Simulation summary

Task: estimate the optB88-vdW//rev-vdW-DF2 result for the reaction HCHO* → CH2* + O* on Ir(111) precovered with 2.5 Me-amd per nm² (1.61 nm² cell, Me-amd: N,N'-dimethylacetamidinate) (remark: the same calculation in rev-vdW-DF2 missed its lab check on clean surfaces' barriers; the clean surface's value is doubtful; the clean surface's cell may differ in width).
Answer: difference in gas-referenced transition-state energy between the covered and clean surfaces (covered − clean) 0.04 eV

Q: What does RPBE//rev-vdW-DF2 give for the surface reaction HCOOH_ads → COOH_ads + H_ads on Mo(321) with 9.0 × 10¹⁴ cm⁻² of preadsorbed CO (1.11 nm² cell) (remark: the layer has a lower arrangement that the search missed; the layer rearranges into a higher form than its reference, and a lower one may exist; the search may have missed a lower arrangement of the layer)?
A: The difference in gas-referenced transition-state energy between the covered and clean surfaces (covered − clean) is 0.95 eV.

Task: estimate the rev-vdW-DF2 result for the reaction H2* → 2 H* on Ru(10-15) precovered with 2.4 acac per nm² (1.69 nm² cell, acac: acetylacetonate) (remark: this method missed its lab check on clean surfaces' barriers; the clean surface's cell may differ in width).
Answer: difference in gas-referenced transition-state energy between the covered and clean surfaces (covered − clean) 0.06 eV

Task: estimate the optB88-vdW//rev-vdW-DF2 result for the reaction RhCp(CO)2* → Rh(CO)2* + (Cp)* on Rh(211) precovered with 11.2 H per nm² (1.78 nm² cell) (remark: the same calculation in rev-vdW-DF2 missed its lab check on clean surfaces' barriers; only an estimate, as no saddle converged; the clean surface's value is doubtful).
Answer: difference in gas-referenced transition-state energy between the covered and clean surfaces (covered − clean) 1.65 eV